* Si(100)-(2×1), with one H on each dimer atom, carrying the product of MoOCl4 → MoOCl3* + Cl* (opening one of the surface's Si-Si bonds), reaction MoCl3(μ-O)* + H2 → MoHCl2(μ-O)* + HCl, A = 1.18 nm², P = 10 Pa: transition-state theory on optB88-vdW//r2SCAN+rVV10 (remark: not checked against measurements; a lower path may exist; other bonds change too; the precursor's own reaction is doubtful) decadic logarithm of the reverse reaction rate constant, k in s⁻¹, at 250 °C 8.8
* bare Co(0001), reaction C6H17N2Si* → CH2* + C5H15N2Si* at a full inhibitor layer of bis(dimethylamino)dimethylsilane (bound by SiMe2(NMe2)2 → SiC6H17N2* + ½ H2; 0.7 per nm²), 1.47 nm² cell: r2SCAN+rVV10 (remark: this method missed its lab check on layers' densities and losses) reaction barrier 0.26 eV
* TiN(111) with θ(O) = 1 at the next N sites and θ(H) = 1/3 on top of the O, reaction O-H* + Hf(OtBu)4 → O-Hf(OtBu)3* + tBuOH (Hf(OtBu)4 = tetrakis(tert-butoxo)hafnium), A = 1.62 nm², P = 10 Pa: transition-state theory on r2SCAN+rVV10 (remark: this method missed its lab check on sticking probabilities; a lower, reacted state exists; no saddle was found) log10 of the site-normalized net reaction rate in s⁻¹ at 150 °C, with competing channels neglected 4.1, log10 of the site-normalized net reaction rate in s⁻¹ at 250 °C, with competing channels neglected 4.0, log10 of the site-normalized net reaction rate in s⁻¹ at 350 °C, with competing channels neglected 3.7, log10 of the site-normalized net reaction rate in s⁻¹ at 450 °C, with competing channels neglected 2.2
* clean (111) surface of copper, reaction Ru(tmm)(CO)3 → Ru(tmm)(CO)2* + CO* (Ru(tmm)(CO)3 = tricarbonyl(trimethylenemethane)ruthenium) at a full inhibitor layer of butyltrihydroxysilane (bound by Si(nBu)(OH)3 → SiC4H11O3* + ½ H2; 5.4 per nm²), A = 1.48 nm², P = 10 Pa: transition-state theory on optB88-vdW//r2SCAN+rVV10 (remark: not checked against measurements; a surface atom is drawn up, over an unknown barrier; from a constrained structure, not a true saddle; its electronic state is in doubt; the reference layer relaxed to a lower form; with estimated vibrations) Arrhenius activation energy of the reaction from the adsorbed state at 250 °C 3.48 eV, log10(k/s⁻¹) from the adsorbed state at 250 °C -20.9, lg of the reactive collision probability at the surface at 250 °C -35.5
* F-terminated amorphous HfO₂ (6.7 F nm⁻²), reaction MoO2Cl2 → MoO2Cl* + Cl* at a full inhibitor layer of (dimethylamino)trimethylsilane (bound by SiMe3(NMe2) + F* → C2H6N* + SiC3H9F; 2.5 per nm²), less one molecule per cell,, 1.19 nm² supercell: r2SCAN+rVV10 (remark: one patch of a glass that a learned potential made; the slab has a lower form) q_Bader of the reacting Hf atom at the transition state 2.72 e, q_Bader of the reacting F atom at the transition state -0.79 e, q_Bader of the reacting Mo atom at the transition state 2.60 e, q_Bader of the reacting Cl atom at the transition state -0.65 e
* clean (0001) surface of ruthenium, triisobutylaluminium adsorbed on a full inhibitor layer of (dimethylamino)trimethylsilane (bound by SiMe3(NMe2) → SiC5H14N* + ½ H2; 1.9 per nm²), 1.57 nm² supercell: r2SCAN+rVV10 (remark: the inhibitors move aside, over an unknown barrier) shortest distance from the molecule's Al to an inhibitor's N 2.12 Å, z-position of the precursor Al relative to the top heavy atom of the undisturbed layer 0.4 Å, net Bader charge of the adsorbed molecule 0.00 e
* methylated amorphous SiO2 (a model of SiOCH), with 2.8 Si-CH3 and 1.4 OH per nm², hydridodimethylaluminium adsorbed on a full inhibitor layer of (dimethylamino)trimethylsilane (bound by SiMe3(NMe2) + H* → SiC3H9* + C2H7N; 0.7 per nm²), 1.45 nm² cell: r2SCAN+rVV10 (remark: not checked against measurements; one patch of a glass that a learned potential made; the slab may have a lower form) adsorption energy for molecular (undissociated) adsorption, negative if favourable -0.89 eV
* clean (110) surface of tungsten, reaction [C5H8N]* + Hf(NMe2)4 → NMe2* + [C5H8N]Hf(NMe2)3* (Hf(NMe2)4 = tetrakis(dimethylamido)hafnium) at a full inhibitor layer of pentanenitrile (bound by BuCN → C5H8N* + ½ H2; 2.7 per nm²), 1.48 nm² supercell: r2SCAN+rVV10 (remark: not checked against measurements) reaction energy to the adsorbed products, relative to the separated reactants 0.10 eV
* disordered RuO₂/Ru(0001) with 3.8 OH nm⁻², a stand-in for ruthenium's native oxide, reaction [C2H3O2]* + Ru(EtCp)2 → EtCp* + [C2H3O2]Ru(EtCp)* (Ru(EtCp)2 = bis(ethylcyclopentadienyl)ruthenium) at a full inhibitor layer of acetic acid (bound by AcOH + OH* → C2H3O2* + H2O; 3.8 per nm²), less one molecule per cell,, 1.57 nm² supercell: rev-vdW-DF2//r2SCAN+rVV10 (remark: not checked against measurements; from a constrained structure, not a true saddle; its electronic state is in doubt; one patch of a glass that a learned potential made; the reference layer relaxed to a lower form) ΔETS (vs. separated reactants) 1.82 eV, activation barrier from the adsorbed state 2.60 eV
* Mo(110), with half a layer of O in threefold hollows (2×1), MoCl5 adsorbed on a full inhibitor layer of butanethiol (bound by BuSH → C4H9S* + ½ H2; 5.0 per nm²), less one molecule per cell,, 1.82 nm² cell: optB88-vdW//r2SCAN+rVV10 (remark: not checked against measurements; the adsorbed precursor is ionized, so this holds only at about one per cell; the reference layer relaxed to a lower form) adsorption energy for molecular (undissociated) adsorption, negative if favourable -1.54 eV
* bare TiC(100) surface, reaction MoOCl4 → MoCl4* + O*, A = 1.21 nm², P = 10 Pa: transition-state theory on optB88-vdW//r2SCAN+rVV10 (remark: r2SCAN+rVV10 missed its lab check on sticking probabilities; with estimated vibrations) log10(k/s⁻¹) from the adsorbed state at 250 °C -3.5
* β-Si₃N₄(0001) surface with 6.0 Cl atoms and 6.0 NH groups per nm², tricarbonyl(2,3-dimethylbutadiene)ruthenium adsorbed, A = 1.50 nm², P = 10 Pa: transition-state theory on r2SCAN+rVV10 (remark: not checked against measurements) log₁₀ of the equilibrium fractional surface coverage of the undissociated molecule at 250 °C, reactions excluded -10.1
* amorphous MoO₃ surface bearing 4.1 OH groups per square nanometer, a model of the native oxide on Mo metal, MoO2Cl2 adsorbed on a full inhibitor layer of acetic acid (bound by AcOH + OH* → C2H3O2* + H2O; 4.1 per nm²), less one molecule per cell,, 1.46 nm² supercell: transition-state theory on r2SCAN+rVV10 (remark: not checked against measurements; a structure isn't fully relaxed; one patch of a glass that a learned potential made; the reference layer relaxed to a lower form; with estimated vibrations) log10[k_des,mol (s⁻¹)] at 250 °C 12.1
* wurtzite CoO(0001) with 5.7 bridging OH per nm² (a model of cobalt's native oxide), reaction O-H* + MoO2Cl2 → O-MoO2Cl* + HCl at a full inhibitor layer of aniline (bound by aniline + OH* → C6H6N* + H2O; 3.6 per nm²), less one molecule per cell,, 1.40 nm² cell: r2SCAN+rVV10 (remark: the reference layer relaxed to a lower form) q_Bader of the reacting O atom at the transition state -1.18 e, q_Bader of the reacting H atom at the transition state 0.57 e, q_Bader of the reacting Mo atom at the transition state 2.52 e, q_Bader of the reacting Cl atom at the transition state -0.69 e
* hydroxylated m-ZrO₂(1̄11) with 4.5 bridging OH/nm², reaction O-H* + HfCp2Cl2 → O-Hf(C5H5)Cl2* + CpH (HfCp2Cl2 = dichlorobis(cyclopentadienyl)hafnium), A = 1.33 nm², P = 10 Pa: transition-state theory on HSE06-D3(BJ)//r2SCAN+rVV10 (remark: r2SCAN+rVV10 missed its lab check on sticking probabilities; a higher saddle may lie on the way; a lower path may exist; includes a rearrangement of the surface; other bonds change too) Arrhenius activation energy of the reaction from the adsorbed state at 250 °C 0.97 eV, log10(k/s⁻¹) from the adsorbed state at 250 °C 4.3
* a-Ta₂O₅ (4.7 OH/nm²), MoO2Cl2 adsorbed on a full inhibitor layer of acetylacetone (enol) (bound by Hacac + OH* → C5H7O2* + H2O; 3.1 per nm²), less one molecule per cell,, 1.27 nm² supercell: rev-vdW-DF2//r2SCAN+rVV10 (remark: not checked against measurements; one patch of a glass that a learned potential made; the slab has a lower form) adsorption energy for molecular (undissociated) adsorption, negative if favourable -1.33 eV
* bare NiAl(110), reaction BuSH → SH* + C4H9* (BuSH = butanethiol), 0.92 nm² cell, gas at 10 Pa: transition-state theory on optB88-vdW//r2SCAN+rVV10 (remark: r2SCAN+rVV10 missed its lab check on sticking probabilities; with estimated vibrations) log10(k/s⁻¹) from the adsorbed state at 250 °C 2.4